| compound | symmetry | case | theory | remark | result |
|---|---|---|---|---|---|
| O interstitial in amorphous In-Ga-Zn-O (In:Ga:Zn = 1:2:1) | - | site whose relaxed q = 0 state is a peroxy group, bonds in Å: first O to Ga 1.87 and Zn 2.22, second O to Zn 1.96 and In 2.15 | HSE06 (relaxed in HSE06) | a learned potential made the glass; not checked against measurements, and a related check on crystals missed; one site in one model; includes a lasting rearrangement of the glass | effective correlation energy U -0.69 eV |
| Ho-doped polar orthorhombic HfO2 (Pca2₁) with Ho on 12.5% of cation sites and charge-compensating vacancies on 3.12% of O sites | - | zero stress, one Hf28Ho4O62 special quasirandom structure (SQS) | r2SCAN+rVV10 | - | mean static permittivity (at fixed strain) 21.9; static permittivity along the long axis a (at fixed strain) 19.1; static permittivity along b (at fixed strain) 22.0; static permittivity along the polar axis c (at fixed strain) 24.7 |
| ordered Ga0.5Al0.5Sb | P-4m2 | In dopant on a Ga site, ordered alloy | DFT-HSE06 | - | only stable charge 0.00 e |
| cristobalite-like GeSe2 | I-42d | Au interstitial | DD-RSH-CAM | a lower state may be missing; spin-orbit coupling matters here, and is left out; less sure for a partly filled d or f shell; this method missed its lab check | transition level above valence band (+1/0) 2.34 eV; transition level below conduction band (+1/0) 0.51 eV |
| reaction RuO(cymene)* → RuO* + cymene* on Ru(10-11) | - | cymene: p-cymene | harmonic transition-state theory on optB88-vdW//rev-vdW-DF2 | the same calculation in rev-vdW-DF2 missed its lab check on barriers; the barrier may be far too high, as the path may not begin at the reactant's lowest pose | log10 of the backward rate constant in s⁻¹ (300 °C, per site at unit coverages) 3.4 |
| hydroxylated α-Al2O3(1-102) surface with 4.1 terminal and 4.1 bridging OH groups per nm² | - | S atom (bonded to H and C, and to Al of the surface; accepting an H bond from O, donating an H bond to O) of intact adsorbed EtSH, at a coverage of 0.82/nm² | r2SCAN ΔSCF on r2SCAN+rVV10 geometries | its lab check passed, but had no case like this; at best metastable, as a reacted form is lower | core-level S 2p3/2 binding energy (from the vacuum level of the adsorbate-free surface, calibrated to one measured line) 167.80 eV |
| gaseous AlCpH | - | name: (cyclopentadienyl)hydridoaluminium | G0W0@ωB97X-D3(BJ)//ωB97X-D3(BJ) | not checked against measurements | binding energy of occupied level 1 (counted from the highest, with levels of like energy grouped) 6.7 eV; binding energy of occupied level 2 (counted from the highest, with levels of like energy grouped) 9.2 eV; binding energy of occupied level 3 (counted from the highest, with levels of like energy grouped) 9.6 eV; binding energy of occupied level 4 (counted from the highest, with levels of like energy grouped) 11.2 eV; binding energy of occupied level 5 (counted from the highest, with levels of like energy grouped) 11.9 eV; binding energy of occupied level 6 (counted from the highest, with levels of like energy grouped) 13.5 eV |
| Mo(CH2CHCHCH2) adsorbed on the Mo(110) surface precovered with 8.0 × 10^14 O atoms/cm² | - | 1.12 nm² of surface per periodic cell | r2SCAN+rVV10//rev-vdW-DF2 | the same calculation in rev-vdW-DF2 missed its lab check on clean surfaces | formation energy (against Mo(s), CH4(g) and H2(g)) 4.89 eV |
| wurtzite GaN | - | B interstitial, q = +1, defect density 1×10²⁰ cm⁻³, RTA at 300 K, without phonon-carrier scattering | r2SCAN + T-matrix and Boltzmann transport | this method missed its lab check on dopants that give free carriers; the defect's scattering is probably a little low | phonon frequency (below which 50% of the heat is carried) 2.1 THz; phonon mean free path (below which 50% of the heat is carried) 780 nm |
| the gas-phase insertion SiH2Cl2 + GeH2 → GeH2ClSiH2Cl | - | - | ωB97M-V//ωB97X-D3(BJ) | this method missed its lab check on activation energies | activation enthalpy at 298 K (from separated reactants, singlet path) 9.3 kJ/mol |
| bixbyite O3Y2 | - | pair made of a Hf dopant on an Y site and an Al dopant on an Y site, charge -1, C1 symmetry, atom: the defect's Al, with 2 O as neighbours | DFT-r2SCAN | - | single-atom (Einstein) wavenumber (stiffest axis, with all other atoms held) 487 cm-1; single-atom (Einstein) wavenumber (middle axis, with all other atoms held) 369 cm-1; single-atom (Einstein) wavenumber (softest axis, with all other atoms held) 232 cm-1 |
| OH-terminated α-cristobalite SiO2(101) bearing 4.9 single Si–OH groups per square nanometer | - | C atom (in C12H31GaN3; bonded to 3 H and C; C-C 1.53 Å; one of 5 alike) of reacted Ga(NEt2)3 (turned into C12H31GaN3 (with H from the slab, on O)), at a coverage of 0.61/nm² | PBEsol ΔSCF on r2SCAN+rVV10 geometries | its lab check passed, but had no case like this; other products may be lower | core-level C 1s binding energy (from the vacuum level of the adsorbate-free surface, calibrated to one measured line) 290.34 eV |